Calculated properties

| crystal | symmetry | system | theory | result |
|---|---|---|---|---|
| tetragonal Na6AsPS8 | P-4, tetragonal | neutral arsenic antisite on the sulfur site (next to 1 P), 32 atoms/cell | HSE06@PBE | theoretical ε(lowest unoccupied) − ε(highest occupied) 0.846 eV; total magnetic moment per cell 1 μ_B; maximum local spin moment 0.263 μ_B |
| trigonal ZrSnSe4 | P-3m1, trigonal | neutral selenium vacancy (next to 3 Sn), 24 atoms/cell | DFT-PBE | theoretical ε(lowest unoccupied) − ε(highest occupied) 0.068 eV |
| monoclinic Hf3ZrSe8 | P2/m, monoclinic | bismuth replacing selenium (site 3 of 4), substituted fraction x = 1/16 | SCAN | theoretical ε(lowest unoccupied) − ε(highest occupied) 0.000 eV |
| rhombohedral Al4P3As | R3m, rhombohedral | neutral arsenic vacancy, 32 atoms/cell | PBE0 | theoretical ε(lowest unoccupied) − ε(highest occupied) 0.000 eV |